{"formula": "freestanding (001)-oriented antipolar Pbca ZrO2 thin film with a thickness of 6 cation layers", "case": "indexed on a 10.1 × 5.3 × 5.1 Å cell, bare, doped with 2 N for O and 1 O vacancy per 53 Å² cell, dopants in the outermost cation layer", "xc": "r2SCAN+rVV10", "remark": "this method missed its lab check; includes a lasting rearrangement of the host; the doped film is only metastable with the dopants in the middle; includes a rearrangement of a face with the dopants in the middle", "segregation energy E_seg relative to the slab center (negative = favorable) [eV per N]": -0.532}
{"formula": "polar o-phase (Pca21) Hf0.5Zr0.5O2 (001) film with 6 layers of metal ions and vacuum on both sides", "case": "polar axis c, Hf and Zr in alternate planes, 1×2 cell, with 2 × (OH⁻ added on the positive face and H⁺ added on the negative face), doped with 1 N for O and 1 F for O per 53 Å² cell, dopants in the outermost cation layer at the polarization's negative face", "xc": "r2SCAN on r2SCAN+rVV10 geometries", "remark": "the same calculation in r2SCAN+rVV10 missed its lab check", "segregation energy E_seg relative to the slab center (negative = favorable) [eV per N]": -1.641}